formula & symmetry & case & method & remark & result \\
\hline
beta-Si3N4 & P63/m & Fe on Si's site, charge -2, 4 unpaired electrons, no free-carrier scattering, 1e20 defects/cm³ & r²SCAN + T-matrix and Boltzmann transport & this method missed its lab check on dopants that give free carriers; the defect's scattering is probably a little low; leaves out scattering by the defect's spin or reorientation; this method makes the pure crystal's conductivity far too high & mean defect-induced phonon scattering rate at 2 THz 2.7 ns⁻¹; mean defect-induced phonon scattering rate at 3 THz 170 ns⁻¹; mean defect-induced phonon scattering rate at 4 THz 130 ns⁻¹; mean defect-induced phonon scattering rate at 6 THz 210 ns⁻¹; mean defect-induced phonon scattering rate at 8 THz 180 ns⁻¹; mean defect-induced phonon scattering rate at 12 THz 150 ns⁻¹ \\
ZnInGaO4 & R3m & N on O's site, ordered model, (3 Ga + 1 Zn)-coordinated O site, neutral, 1 unpaired electron, 1e20 defects/cm³ & HSE06 (partly with r²SCAN force constants) + T-matrix and Boltzmann transport & the same calculation in r2SCAN missed its lab check; leaves out scattering by the defect's spin or reorientation; the real, disordered material conducts heat much less well & mean defect-induced phonon scattering rate at 0.5 THz 0.00089 ns⁻¹; mean defect-induced phonon scattering rate at 1 THz 0.018 ns⁻¹; mean defect-induced phonon scattering rate at 1.5 THz 0.11 ns⁻¹; mean defect-induced phonon scattering rate at 2 THz 0.46 ns⁻¹; mean defect-induced phonon scattering rate at 3 THz 14 ns⁻¹; mean defect-induced phonon scattering rate at 4 THz 5.9 ns⁻¹ \\
alpha-aluminum oxide & - & Sb_Al, neutral, 1e20 defects/cm³ & HSE06 (partly with r²SCAN force constants) + T-matrix and Boltzmann transport & the same calculation in r2SCAN missed its lab check & mean defect-induced phonon scattering rate at 2 THz 2.5 ns⁻¹; mean defect-induced phonon scattering rate at 3 THz 34 ns⁻¹; mean defect-induced phonon scattering rate at 4 THz 460 ns⁻¹; mean defect-induced phonon scattering rate at 6 THz 130 ns⁻¹; mean defect-induced phonon scattering rate at 8 THz 150 ns⁻¹; mean defect-induced phonon scattering rate at 12 THz 200 ns⁻¹ \\
rutile tin dioxide & - & Zr_Sn, neutral, 1e20 defects/cm³ & r²SCAN + T-matrix and Boltzmann transport & this method missed its lab check & mean defect-induced phonon scattering rate at 1.5 THz 0.20 ns⁻¹; mean defect-induced phonon scattering rate at 2 THz 0.86 ns⁻¹; mean defect-induced phonon scattering rate at 3 THz 40 ns⁻¹; mean defect-induced phonon scattering rate at 4 THz 18 ns⁻¹; mean defect-induced phonon scattering rate at 6 THz 13 ns⁻¹; mean defect-induced phonon scattering rate at 8 THz 22 ns⁻¹ \\
zinc-blende gallium arsenide & F-43m & Pd_Ga, charge -1, no free-carrier scattering, 1e20 defects/cm³ & r²SCAN + T-matrix and Boltzmann transport & this method missed its lab check on dopants that give free carriers; the defect's scattering is probably a little low; rough, as its electronic state depends on the k-points; rough, as an atom is too loosely held to be harmonic; sensitive to a small gap between the defect's levels & mean defect-induced phonon scattering rate at 0.5 THz 0.17 ns⁻¹; mean defect-induced phonon scattering rate at 1 THz 110 ns⁻¹; mean defect-induced phonon scattering rate at 1.5 THz 48 ns⁻¹; mean defect-induced phonon scattering rate at 2 THz 76 ns⁻¹; mean defect-induced phonon scattering rate at 3 THz 56 ns⁻¹; mean defect-induced phonon scattering rate at 4 THz 15 ns⁻¹ \\
zinc-blende InP & F-43m & interstitial Mg, charge +2, no free-carrier scattering, 1e20 defects/cm³ & HSE06 (partly with r²SCAN force constants) + T-matrix and Boltzmann transport & the same calculation in r2SCAN missed its lab check on dopants that give free carriers; the defect's scattering is probably a little low & mean defect-induced phonon scattering rate at 0.5 THz 0.014 ns⁻¹; mean defect-induced phonon scattering rate at 1 THz 0.49 ns⁻¹; mean defect-induced phonon scattering rate at 1.5 THz 8.1 ns⁻¹; mean defect-induced phonon scattering rate at 2 THz 53 ns⁻¹; mean defect-induced phonon scattering rate at 3 THz 74 ns⁻¹ \\
bixbyite indium(III) oxide & - & O vacancy, charge +2, no free-carrier scattering, 1e20 defects/cm³ & HSE06 (partly with r²SCAN force constants) + T-matrix and Boltzmann transport & the same calculation in r2SCAN missed its lab check on dopants that give free carriers; the defect's scattering is probably a little low; the change in the bonds probably reaches beyond the atoms calculated; a lower structure may have been missed; this charge state may not be the stable one & mean defect-induced phonon scattering rate at 0.5 THz 0.041 ns⁻¹; mean defect-induced phonon scattering rate at 1 THz 0.68 ns⁻¹; mean defect-induced phonon scattering rate at 1.5 THz 3.5 ns⁻¹; mean defect-induced phonon scattering rate at 2 THz 12 ns⁻¹; mean defect-induced phonon scattering rate at 3 THz 72 ns⁻¹; mean defect-induced phonon scattering rate at 4 THz 67 ns⁻¹ \\
zinc-blende aluminum arsenide & F-43m & Se_As, charge +1, no free-carrier scattering, 1e20 defects/cm³ & r²SCAN + T-matrix and Boltzmann transport & this method missed its lab check on dopants that give free carriers; the defect's scattering is probably a little low; the change in the bonds probably reaches beyond the atoms calculated & mean defect-induced phonon scattering rate at 0.5 THz 0.00062 ns⁻¹; mean defect-induced phonon scattering rate at 1 THz 0.012 ns⁻¹; mean defect-induced phonon scattering rate at 1.5 THz 0.076 ns⁻¹; mean defect-induced phonon scattering rate at 2 THz 0.42 ns⁻¹; mean defect-induced phonon scattering rate at 3 THz 3.8 ns⁻¹; mean defect-induced phonon scattering rate at 4 THz 2.6 ns⁻¹ \\
zinc-blende boron phosphide & F-43m & C_B, neutral, 1 unpaired electron, 1e20 defects/cm³ & HSE06 (partly with r²SCAN force constants) + T-matrix and Boltzmann transport & the same calculation in r2SCAN missed its lab check; leaves out scattering by the defect's spin or reorientation; from a small supercell, whose images affect the defect strongly & mean defect-induced phonon scattering rate at 1.5 THz 0.0092 ns⁻¹; mean defect-induced phonon scattering rate at 2 THz 0.029 ns⁻¹; mean defect-induced phonon scattering rate at 3 THz 0.15 ns⁻¹; mean defect-induced phonon scattering rate at 4 THz 0.47 ns⁻¹; mean defect-induced phonon scattering rate at 6 THz 2.8 ns⁻¹; mean defect-induced phonon scattering rate at 8 THz 7.8 ns⁻¹ \\
β-gallium(III) oxide & C2/m & Sb_Ga, octahedral Ga site, neutral, 1e20 defects/cm³ & HSE06 (partly with r²SCAN force constants) + T-matrix and Boltzmann transport & the same calculation in r2SCAN missed its lab check & mean defect-induced phonon scattering rate at 1.5 THz 18 ns⁻¹; mean defect-induced phonon scattering rate at 2 THz 88 ns⁻¹; mean defect-induced phonon scattering rate at 3 THz 73 ns⁻¹; mean defect-induced phonon scattering rate at 4 THz 94 ns⁻¹; mean defect-induced phonon scattering rate at 6 THz 70 ns⁻¹ \\
3C-SiC & F-43m & Cd on Si's site, charge +1, 3 unpaired electrons, no free-carrier scattering, 1e20 defects/cm³ & r²SCAN + T-matrix and Boltzmann transport & this method missed its lab check on dopants that give free carriers; the defect's scattering is probably a little low; leaves out scattering by the defect's spin or reorientation & mean defect-induced phonon scattering rate at 2 THz 1.5 ns⁻¹; mean defect-induced phonon scattering rate at 3 THz 32 ns⁻¹; mean defect-induced phonon scattering rate at 4 THz 670 ns⁻¹; mean defect-induced phonon scattering rate at 6 THz 53 ns⁻¹; mean defect-induced phonon scattering rate at 8 THz 84 ns⁻¹; mean defect-induced phonon scattering rate at 12 THz 100 ns⁻¹ \\
germanium-I & - & Ta_Ge, charge -1, 2 unpaired electrons, no free-carrier scattering, 1e20 defects/cm³ & PBEsol (partly with r²SCAN force constants) + T-matrix and Boltzmann transport & the same calculation in r2SCAN missed its lab check on dopants that give free carriers; leaves out scattering by the defect's spin or reorientation; from a small supercell, whose images affect the defect strongly; the host's gap nearly or wholly closes in this functional; sensitive to a small gap between the defect's levels & mean defect-induced phonon scattering rate at 0.5 THz 0.18 ns⁻¹; mean defect-induced phonon scattering rate at 1 THz 4.6 ns⁻¹; mean defect-induced phonon scattering rate at 1.5 THz 210 ns⁻¹; mean defect-induced phonon scattering rate at 2 THz 120 ns⁻¹; mean defect-induced phonon scattering rate at 3 THz 74 ns⁻¹; mean defect-induced phonon scattering rate at 4 THz 17 ns⁻¹ \\
diamond cubic silicon & - & Cl_i, charge +1, no free-carrier scattering, 1e20 defects/cm³ & PBEsol (partly with r²SCAN force constants) + T-matrix and Boltzmann transport & the same calculation in r2SCAN missed its lab check on dopants that give free carriers; from a small supercell, whose images affect the defect strongly; rough, as an atom is too loosely held to be harmonic & mean defect-induced phonon scattering rate at 1 THz 0.095 ns⁻¹; mean defect-induced phonon scattering rate at 1.5 THz 77 ns⁻¹; mean defect-induced phonon scattering rate at 2 THz 2.5 ns⁻¹; mean defect-induced phonon scattering rate at 3 THz 68 ns⁻¹; mean defect-induced phonon scattering rate at 4 THz 91 ns⁻¹; mean defect-induced phonon scattering rate at 6 THz 71 ns⁻¹ \\
periclase (magnesium oxide) & - & Co_Mg, charge +1, no free-carrier scattering, 1e20 defects/cm³ & HSE06 (partly with r²SCAN force constants) + T-matrix and Boltzmann transport & the same calculation in r2SCAN missed its lab check on dopants that give free carriers; the defect's scattering is probably a little low & mean defect-induced phonon scattering rate at 2 THz 0.19 ns⁻¹; mean defect-induced phonon scattering rate at 3 THz 1.1 ns⁻¹; mean defect-induced phonon scattering rate at 4 THz 4.7 ns⁻¹; mean defect-induced phonon scattering rate at 6 THz 49 ns⁻¹; mean defect-induced phonon scattering rate at 8 THz 77 ns⁻¹; mean defect-induced phonon scattering rate at 12 THz 86 ns⁻¹ \\
zinc-blende Ge0.5Si0.5 & - & F_i, ordered model, charge -1, no free-carrier scattering, 1e20 defects/cm³ & HSE06 (partly with r²SCAN force constants) + T-matrix and Boltzmann transport & the same calculation in r2SCAN missed its lab check on dopants that give free carriers; the real, disordered material conducts heat much less well & mean defect-induced phonon scattering rate at 0.5 THz 0.0040 ns⁻¹; mean defect-induced phonon scattering rate at 1 THz 0.071 ns⁻¹; mean defect-induced phonon scattering rate at 1.5 THz 0.44 ns⁻¹; mean defect-induced phonon scattering rate at 2 THz 2.3 ns⁻¹; mean defect-induced phonon scattering rate at 3 THz 30 ns⁻¹; mean defect-induced phonon scattering rate at 4 THz 24 ns⁻¹ \\
monoclinic hafnia & - & Nb_Hf, charge +1, no free-carrier scattering, 1e20 defects/cm³ & HSE06 (partly with r²SCAN force constants) + T-matrix and Boltzmann transport & the same calculation in r2SCAN missed its lab check on dopants that give free carriers; the defect's scattering is probably a little low; the host's anharmonic force constants fit less well than usual & mean defect-induced phonon scattering rate at 1.5 THz 0.52 ns⁻¹; mean defect-induced phonon scattering rate at 2 THz 1.6 ns⁻¹; mean defect-induced phonon scattering rate at 3 THz 8.8 ns⁻¹; mean defect-induced phonon scattering rate at 4 THz 25 ns⁻¹; mean defect-induced phonon scattering rate at 6 THz 47 ns⁻¹; mean defect-induced phonon scattering rate at 8 THz 85 ns⁻¹ \\
wurtzite aluminum nitride & - & Cr_Al, charge +1, 2 unpaired electrons, no free-carrier scattering, 1e20 defects/cm³ & r²SCAN + T-matrix and Boltzmann transport & this method missed its lab check on dopants that give free carriers; the defect's scattering is probably a little low; leaves out scattering by the defect's spin or reorientation & mean defect-induced phonon scattering rate at 2 THz 0.22 ns⁻¹; mean defect-induced phonon scattering rate at 3 THz 1.3 ns⁻¹; mean defect-induced phonon scattering rate at 4 THz 6.3 ns⁻¹; mean defect-induced phonon scattering rate at 6 THz 100 ns⁻¹; mean defect-induced phonon scattering rate at 8 THz 65 ns⁻¹; mean defect-induced phonon scattering rate at 12 THz 56 ns⁻¹ \\
wurtzite indium nitride & - & P_N, neutral, 1e20 defects/cm³ & HSE06 (partly with r²SCAN force constants) + T-matrix and Boltzmann transport & the same calculation in r2SCAN missed its lab check & mean defect-induced phonon scattering rate at 0.5 THz 0.0086 ns⁻¹; mean defect-induced phonon scattering rate at 1 THz 0.20 ns⁻¹; mean defect-induced phonon scattering rate at 1.5 THz 2.0 ns⁻¹; mean defect-induced phonon scattering rate at 2 THz 20 ns⁻¹; mean defect-induced phonon scattering rate at 3 THz 47 ns⁻¹; mean defect-induced phonon scattering rate at 4 THz 36 ns⁻¹ \\
cubic BAs & F-43m & interstitial Si, charge +2, no free-carrier scattering, 1e20 defects/cm³ & r²SCAN + T-matrix and Boltzmann transport & this method missed its lab check on dopants that give free carriers & mean defect-induced phonon scattering rate at 1.5 THz 0.27 ns⁻¹; mean defect-induced phonon scattering rate at 2 THz 0.94 ns⁻¹; mean defect-induced phonon scattering rate at 3 THz 7.7 ns⁻¹; mean defect-induced phonon scattering rate at 4 THz 82 ns⁻¹; mean defect-induced phonon scattering rate at 6 THz 120 ns⁻¹; mean defect-induced phonon scattering rate at 8 THz 88 ns⁻¹ \\
wurtzite zinc oxide & - & Ta_Zn, charge +3, no free-carrier scattering, 1e20 defects/cm³ & HSE06 (partly with r²SCAN force constants) + T-matrix and Boltzmann transport & the same calculation in r2SCAN missed its lab check on dopants that give free carriers; the defect's scattering is probably a little low; the longest shear waves are probably too slow & mean defect-induced phonon scattering rate at 0.5 THz 0.50 ns⁻¹; mean defect-induced phonon scattering rate at 1 THz 8.1 ns⁻¹ \\
carbon & Fd-3m & N_C, charge +1, no free-carrier scattering, 1e20 defects/cm³ & r²SCAN + T-matrix and Boltzmann transport & this method missed its lab check on dopants that give free carriers & mean defect-induced phonon scattering rate at 4 THz 0.0072 ns⁻¹; mean defect-induced phonon scattering rate at 6 THz 0.038 ns⁻¹; mean defect-induced phonon scattering rate at 8 THz 0.13 ns⁻¹; mean defect-induced phonon scattering rate at 12 THz 0.75 ns⁻¹; mean defect-induced phonon scattering rate at 16 THz 3.6 ns⁻¹; mean defect-induced phonon scattering rate at 24 THz 21 ns⁻¹ \\
wurtzite beryllium oxide & - & Zn_Be, charge -2, no free-carrier scattering, 1e20 defects/cm³ & PBEsol (partly with r²SCAN force constants) + T-matrix and Boltzmann transport & the same calculation in r2SCAN missed its lab check on dopants that give free carriers; the defect's scattering is probably a little low & mean defect-induced phonon scattering rate at 3 THz 59 ns⁻¹; mean defect-induced phonon scattering rate at 4 THz 470 ns⁻¹; mean defect-induced phonon scattering rate at 6 THz 140 ns⁻¹; mean defect-induced phonon scattering rate at 8 THz 240 ns⁻¹; mean defect-induced phonon scattering rate at 12 THz 210 ns⁻¹; mean defect-induced phonon scattering rate at 16 THz 250 ns⁻¹ \\
cubic boron nitride & - & Co_B, charge -1, 3 unpaired electrons, no free-carrier scattering, 1e20 defects/cm³ & PBEsol (partly with r²SCAN force constants) + T-matrix and Boltzmann transport & the same calculation in r2SCAN missed its lab check on dopants that give free carriers; the defect's scattering is probably a little low; leaves out scattering by the defect's spin or reorientation & mean defect-induced phonon scattering rate at 3 THz 0.62 ns⁻¹; mean defect-induced phonon scattering rate at 4 THz 3.0 ns⁻¹; mean defect-induced phonon scattering rate at 6 THz 120 ns⁻¹; mean defect-induced phonon scattering rate at 8 THz 260 ns⁻¹; mean defect-induced phonon scattering rate at 12 THz 70 ns⁻¹; mean defect-induced phonon scattering rate at 16 THz 110 ns⁻¹ \\
rutile germania & P4_2/mnm & Ge vacancy, charge -4, no free-carrier scattering, 1e20 defects/cm³ & PBEsol (partly with r²SCAN force constants) + T-matrix and Boltzmann transport & the same calculation in r2SCAN missed its lab check on dopants that give free carriers; the defect's scattering is probably a little low; the change in the bonds probably reaches beyond the atoms calculated; a lower structure may have been missed; this charge state may not be the stable one & mean defect-induced phonon scattering rate at 1.5 THz 2.0 ns⁻¹; mean defect-induced phonon scattering rate at 2 THz 5.9 ns⁻¹; mean defect-induced phonon scattering rate at 3 THz 37 ns⁻¹; mean defect-induced phonon scattering rate at 4 THz 170 ns⁻¹; mean defect-induced phonon scattering rate at 6 THz 210 ns⁻¹; mean defect-induced phonon scattering rate at 8 THz 190 ns⁻¹ \\